Simulation summary

* a-SiO2 (4.1 OH/nm²), reaction [C2H3O2]* + AlMe2(OiPr) → Me* + [C2H3O2]AlMe(OiPr) (AlMe2(OiPr) = isopropoxodimethylaluminium) at a full inhibitor layer of acetic acid (bound by AcOH + OH* → C2H3O2* + H2O; 3.4 per nm²), less one molecule per cell,, surface cell area 1.45 nm², p = 10 Pa: transition-state theory on HSE06-D3(BJ)//r2SCAN+rVV10 (remark: not checked against measurements; a higher saddle may lie on the way; an unconfirmed saddle; one patch of a glass that a learned potential made; the slab has a lower form; with estimated vibrations) base-10 logarithm of the per-site net rate in s⁻¹ at 150 °C, assuming no competing reactions -6.9, base-10 logarithm of the per-site net rate in s⁻¹ at 250 °C, assuming no competing reactions -5.9, base-10 logarithm of the per-site net rate in s⁻¹ at 350 °C, assuming no competing reactions -5.4
* amorphous Si3N4 with 4.3 NH2 and 4.3 NH per nm², reaction [C5HF6O2]* + MoO2Cl2 → Cl* + [C5HF6O2]MoO2Cl at a full inhibitor layer of hexafluoroacetylacetone (enol) (bound by Hhfac + NH2* → C5HO2F6* + NH3; 1.7 per nm²), less one molecule per cell,, 1.16 nm² cell, gas at 10 Pa: transition-state theory on r2SCAN+rVV10 (remark: not checked against measurements; its edge-sharing tetrahedra may be unusually reactive; one patch of a glass that a learned potential made; the slab has a lower form; with estimated vibrations) base-10 logarithm of the per-site net rate in s⁻¹ at 250 °C, assuming no competing reactions -14.0, base-10 logarithm of the per-site net rate in s⁻¹ at 400 °C, assuming no competing reactions -11.0, base-10 logarithm of the per-site net rate in s⁻¹ at 550 °C, assuming no competing reactions -9.0
* clean Ru(0001), reaction Ru(tmm)(CO)3 → Ru(tmm)(CO)2* + CO* (Ru(tmm)(CO)3 = tricarbonyl(trimethylenemethane)ruthenium) at a full inhibitor layer of methanethiol (bound by MeSH → CH3S* + ½ H2; 6.3 per nm²), surface cell area 1.57 nm², p = 10 Pa: transition-state theory on rev-vdW-DF2//r2SCAN+rVV10 (remark: not checked against measurements; a spectator ligand has slipped on or left its metal; from a constrained structure, not a true saddle; the inhibitors move aside, over an unknown barrier; the product can fall back, so it assumes a further step that takes 1 s; the top may be a constrained point on the way into the layer; with estimated vibrations) base-10 logarithm of the per-site net rate in s⁻¹ at 150 °C, assuming no competing reactions -22.1, base-10 logarithm of the per-site net rate in s⁻¹ at 250 °C, assuming no competing reactions -18.5, base-10 logarithm of the per-site net rate in s⁻¹ at 350 °C, assuming no competing reactions -17.6
* amorphous Al2O3 with 7.2 OH per nm², reaction O-H* + SiCl4 → O-SiCl3* + HCl, 1.11 nm² cell, gas at 10 Pa: transition-state theory on ωB97M-V//r2SCAN+rVV10 (remark: r2SCAN+rVV10 missed its lab check on sticking probabilities; a higher saddle may lie on the way; includes a surface proton's move; one patch of a glass that a learned potential made; other bonds change too; the slab has a lower form) base-10 logarithm of the per-site net rate in s⁻¹ at 150 °C, assuming no competing reactions 4.3, base-10 logarithm of the per-site net rate in s⁻¹ at 250 °C, assuming no competing reactions 4.2, base-10 logarithm of the per-site net rate in s⁻¹ at 350 °C, assuming no competing reactions 4.2, base-10 logarithm of the per-site net rate in s⁻¹ at 450 °C, assuming no competing reactions 3.9
* bare W(110), reaction Ru(tmm)(CO)3 → Ru(tmm)(CO)2* + CO* (Ru(tmm)(CO)3 = tricarbonyl(trimethylenemethane)ruthenium) at a full inhibitor layer of acetic acid (bound by AcOH → C2H3O2* + ½ H2; 7.4 per nm²), less one molecule per cell,, 1.48 nm² cell, gas at 10 Pa: transition-state theory on r2SCAN+rVV10 (remark: not checked against measurements; a lower path may exist; an unconfirmed saddle; the inhibitors move aside, over an unknown barrier; with estimated vibrations) base-10 logarithm of the per-site net rate in s⁻¹ at 150 °C, assuming no competing reactions -25.0, base-10 logarithm of the per-site net rate in s⁻¹ at 250 °C, assuming no competing reactions -20.9, base-10 logarithm of the per-site net rate in s⁻¹ at 350 °C, assuming no competing reactions -18.0
* a-HfO2 (6.7 OH/nm²), reaction [C2H5O]* + MoCl5 → Cl* + [C2H5O]MoCl4 at a full inhibitor layer of ethanol (bound by EtOH + OH* → C2H5O* + H2O; 5.9 per nm²), less one molecule per cell,, surface cell area 1.19 nm², p = 10 Pa: transition-state theory on r2SCAN+rVV10 (remark: not checked against measurements; a structure isn't fully relaxed; from a constrained structure, not a true saddle; in the adsorbed product the ligand only bridges to the surface; its electronic state is in doubt; one patch of a glass that a learned potential made; the separated products may be too high; the top may be a constrained point on the way into the layer; with estimated vibrations) base-10 logarithm of the per-site net rate in s⁻¹ at 250 °C, assuming no competing reactions -0.9, base-10 logarithm of the per-site net rate in s⁻¹ at 400 °C, assuming no competing reactions -1.2, base-10 logarithm of the per-site net rate in s⁻¹ at 550 °C, assuming no competing reactions -1.3